Calculated properties

At the rev-vdW-DF2 level, an in-plane C_Se–C_Se neighbour pair in unsupported monolayer 2H-WSe2 (remark: a lower bound, as the guest's own compounds aren't counted; not checked against measurements) shows an E_form (neutral), W-rich, C from graphite of 4.30 eV and an E_form (neutral), Se-rich, C from graphite of 5.78 eV.